Computed values

formula  space group  theory  result  lab value
MnBe4Zn  F-43m  DFT (r2SCAN)  density 4.46 g/cm³; cohesive energy 3.40 eV/atom; states at Fermi level 0.184 per eV per atom  -
Ra2BaUO6  Fm-3m  DFT (r2SCAN)  density 7.84 g/cm³; energy above competing phases 64 meV/atom; cohesive energy 5.90 eV/atom  -
Ti2TaNb  F-43m  DFT-PBE  density 8.66 g/cm³; cohesive energy 6.37 eV/atom; states at Fermi level 1.88 per eV per atom  -
Sc2TcO5  P1  DFT (r2SCAN)  density 4.69 g/cm³; energy above competing phases 59 meV/atom; cohesive energy 6.54 eV/atom  -
KFe4Se4  Amm2  r²SCAN+rVV10  density 4.58 g/cm³; energy above competing phases 11 meV/atom; cohesive energy 4.07 eV/atom  -
RuO4 (ruthenium tetroxide)  C2/c  DFT (r2SCAN)  density 3.50 g/cm³; energy above competing phases 55 meV/atom; cohesive energy 4.21 eV/atom  density 3.29 g/cm³ (monoclinic, relative density)
NaBiMnO4  P4/nmm  r²SCAN+U  density 6.80 g/cm³  -
Tl4OF2  I-42d  r²SCAN+rVV10  density 8.86 g/cm³; energy above competing phases 81 meV/atom; cohesive energy 3.29 eV/atom  -
CsNa2VO4  I-42m  DFT (r2SCAN)  density 3.65 g/cm³; energy above competing phases 31 meV/atom; cohesive energy 4.69 eV/atom  -
NaSbO2(OH)2  P2_12_12  r²SCAN+rVV10  density 4.45 g/cm³; energy above competing phases 6 meV/atom; cohesive energy 4.04 eV/atom  -
Ni4Nb2O9  Pbcn  r²SCAN+U  density 5.90 g/cm³; energy above competing phases 12 meV/atom  -
Ti2CuBe3  R-3m  DFT (LDA)  density 4.71 g/cm³; states at Fermi level 0.72 per eV per atom  -